Simulation summary

formula & theory & remark & magnetic moment [μ_B/atom] \\
\hline
modified-fluorite RuO2 & r2SCANh & in its own antiferromagnetic order & 0.00 \\